First-principles data

Calculations on intermetallic Zr5Ru4Au (P4/mmm, no. 123) with DFT (r2SCAN) yield a volume-specific absorption cross-section σ_abs/V of a small sphere in H₂O (400–700 nm) of 12 μm²/μm³ and a volume-specific absorption cross-section σ_abs/V of a small sphere in H₂O (700–1350 nm) of 5.0 μm²/μm³.

Calculations on Ir2CoSi (iridium cobalt silicide) (Cmcm, no. 63) with DFT (r2SCAN) yield a volume-specific absorption cross-section σ_abs/V of a small sphere in H₂O (400–700 nm) of 13 μm²/μm³ and a volume-specific absorption cross-section σ_abs/V of a small sphere in H₂O (700–1350 nm) of 5.6 μm²/μm³.